When the point defect Sn_{Sb} in Au4Ba2Ga3Sb (#115) (substitution level 1/4) is calculated with N12 (remark: doubtful: it includes the strain energy of another functional's geometry), the substitution energy E_sub is -0.06 eV.
We ran GGA-PBEsol on CsF4Fe (#129) (remark: not the ground state) and found that its maximum local spin moment is 4.175 μ_B.
We ran r2SCAN+rVV10 on AlCuNiZr(110) (#216) (8.6 Å thick) and found that its E_surf is 2.11 J m-2.
When GeIr4Pb3 (#25) is calculated with LDA, the calculated band gap is 0.00 eV.
When Se substituting for Ga (site 1 of 2) in hexagonal Ga2S3 (P61) (1 in 12) is calculated with PBEsol0, the calculated widest band gap in the vicinity of the Fermi level is 1.388 eV, the calculated energy gap between occupied and unoccupied states is 1.324 eV, the net spin magnetic moment per cell is 1 μ_B and the maximum local spin moment is 0.253 μ_B. In the lab, undoped Ga2S3 (Cc) shows a band gap of 3.2 eV.
When the (10-10) surface of KRhSe2 (P-3m1) (16.5 Å film) is calculated with GGA-PBEsol, the E_surf is 0.53 J m-2.
We ran PET-OMat-S (machine-learned potential) on a neutral Zr-on-Mo antisite (6-fold site) in ZrMoN2 (P31m) (36-atom cell, from the pure elements) and found that its E_f is -2.54 eV.
When the (001) surface of ScHfAg (Pnma) (18.1 Å film) is calculated with LDA, the work function Φ is 3.23 eV.